Calculated properties

CaSb4Te7 [P-3m1], holes by HSE06 + SOC => absolute Seebeck coefficient S(T = 300 K) at doping level N = 1e+21 cm⁻³ 8 μV/K
Ba3Ge2N2 [P21/m, No. 11], electron transport by HSE06 + SOC => absolute Seebeck coefficient S(T = 300 K) at doping level N = 1e+18 cm⁻³ -5 μV/K, absolute Seebeck coefficient S(T = 300 K) at doping level N = 1e+19 cm⁻³ -5 μV/K, absolute Seebeck coefficient S(T = 300 K) at doping level N = 1e+20 cm⁻³ -5 μV/K
Ag3VSe2S2 [Cmm2, No. 35], electron transport by HSE06 + SOC (remark: The electrons are so heavy that they may hop rather than move in bands, which the calculation assumes) => absolute Seebeck coefficient S(T = 300 K) at doping level N = 1e+18 cm⁻³ -782 μV/K, absolute Seebeck coefficient S(T = 300 K) at doping level N = 1e+19 cm⁻³ -584 μV/K, absolute Seebeck coefficient S(T = 300 K) at doping level N = 1e+20 cm⁻³ -388 μV/K, absolute Seebeck coefficient S(T = 300 K) at doping level N = 1e+21 cm⁻³ -204 μV/K
antifluorite K2PtCl6 [Fm-3m, No. 225], p-type carriers by HSE06 + SOC => absolute Seebeck coefficient S(T = 300 K) at doping level N = 1e+18 cm⁻³ 735 μV/K, absolute Seebeck coefficient S(T = 300 K) at doping level N = 1e+19 cm⁻³ 536 μV/K, absolute Seebeck coefficient S(T = 300 K) at doping level N = 1e+20 cm⁻³ 339 μV/K, absolute Seebeck coefficient S(T = 300 K) at doping level N = 1e+21 cm⁻³ 146 μV/K
Ag4CdGe2S7 [Cc, No. 9], p-type carriers by r2SCAN + SOC (remark: The undoped crystal's own electrons and holes change the coefficient by 10 μV/K or more up to 10¹⁸ per cm³ at 900 K, and the second set's often at heavier doping and lower temperature too. Those values hang on the gap, and on giving electrons and holes the same relaxation time. r2SCAN usually makes a gap too narrow. HSE06 gives these bands a gap of 1.85 eV) => absolute Seebeck coefficient S(T = 300 K) at doping level N = 1e+21 cm⁻³ 56 μV/K
MgAl2S4 [Pnma], electrons by r2SCAN + SOC => absolute Seebeck coefficient S(T = 300 K) at doping level N = 1e+21 cm⁻³ -28 μV/K
BaTeSe [Imm2, No. 44], p-type carriers by HSE06 + SOC => absolute Seebeck coefficient S(T = 300 K) at doping level N = 1e+21 cm⁻³ -13 μV/K
CdC6O4Cl2·3H2O [C2/c, No. 15], electron transport by HSE06 + SOC => absolute Seebeck coefficient S(T = 300 K) at doping level N = 1e+21 cm⁻³ -92 μV/K
Nb3Ru5B2 [P4/mbm, No. 127], electron transport by r2SCAN + SOC (remark: The undoped crystal's own electrons and holes change the coefficient by 10 μV/K or more up to 10²¹ per cm³ at 300 K, up to 10²¹ at 600 K and up to 10²¹ at 900 K, and the second set's often at heavier doping and lower temperature too. Those values, of which some even have their sign reversed, hang on the overlap, and on giving electrons and holes the same relaxation time. r2SCAN can close a real gap) => absolute Seebeck coefficient S(T = 300 K) at doping level N = 1e+21 cm⁻³ 4 μV/K
YPtGe2 [Immm, No. 71], p-type carriers by HSE06 + SOC => absolute Seebeck coefficient S(T = 300 K) at doping level N = 1e+18 cm⁻³ 3 μV/K, absolute Seebeck coefficient S(T = 300 K) at doping level N = 1e+19 cm⁻³ 3 μV/K
CaBi2O4 [C2/c, No. 15], electron transport by r2SCAN + SOC => absolute Seebeck coefficient S(T = 300 K) at doping level N = 1e+21 cm⁻³ -59 μV/K
Bi3ScSe6 [P21/m], electrons by r2SCAN + SOC (remark: The undoped crystal's own electrons and holes change the coefficient by 10 μV/K or more up to 10¹⁹ per cm³ at 600 K and up to 10¹⁹ at 900 K, and the second set's often at heavier doping and lower temperature too. Those values hang on the gap, and on giving electrons and holes the same relaxation time. r2SCAN usually makes a gap too narrow. HSE06 gives these bands a gap of 0.56 eV) => absolute Seebeck coefficient S(T = 300 K) at doping level N = 1e+21 cm⁻³ -2 μV/K
Sr3SiO [Pnma], electrons by r2SCAN + SOC (remark: The undoped crystal's own electrons and holes change the coefficient by 10 μV/K or more up to 10¹⁸ per cm³ at 600 K and up to 10¹⁹ at 900 K, and the second set's often at heavier doping and lower temperature too. Those values hang on the gap, and on giving electrons and holes the same relaxation time. r2SCAN usually makes a gap too narrow. HSE06 gives these bands a gap of 0.71 eV) => absolute Seebeck coefficient S(T = 300 K) at doping level N = 1e+21 cm⁻³ -24 μV/K
Sb4Se3 [R-3m, No. 166], p-type carriers by r2SCAN + SOC (remark: The undoped crystal's own electrons and holes change the coefficient by 10 μV/K or more up to 10²⁰ per cm³ at 300 K, up to 10²⁰ at 600 K and up to 10²⁰ at 900 K, and the second set's often at heavier doping and lower temperature too. Those values, of which some even have their sign reversed, hang on the overlap, and on giving electrons and holes the same relaxation time. r2SCAN can close a real gap. HSE06 gives these bands no gap) => absolute Seebeck coefficient S(T = 300 K) at doping level N = 1e+21 cm⁻³ -1 μV/K
NH4GaF4 [I4/mcm, No. 140], p-type carriers by HSE06 + SOC => absolute Seebeck coefficient S(T = 300 K) at doping level N = 1e+18 cm⁻³ 618 μV/K, absolute Seebeck coefficient S(T = 300 K) at doping level N = 1e+19 cm⁻³ 421 μV/K, absolute Seebeck coefficient S(T = 300 K) at doping level N = 1e+20 cm⁻³ 234 μV/K
LuNbO4 [C2/m, No. 12], p-type carriers by HSE06 + SOC (remark: The holes are so heavy that they may hop rather than move in bands, which the calculation assumes) => absolute Seebeck coefficient S(T = 300 K) at doping level N = 1e+18 cm⁻³ 828 μV/K, absolute Seebeck coefficient S(T = 300 K) at doping level N = 1e+19 cm⁻³ 630 μV/K, absolute Seebeck coefficient S(T = 300 K) at doping level N = 1e+20 cm⁻³ 432 μV/K, absolute Seebeck coefficient S(T = 300 K) at doping level N = 1e+21 cm⁻³ 233 μV/K